crystal	space group	theory	remark	highest-frequency Γ mode without LO–TO splitting [cm⁻¹]
ZnMnW	Ama2, #40	PET-OMat-S (machine-learned potential)	without LO-TO splitting	391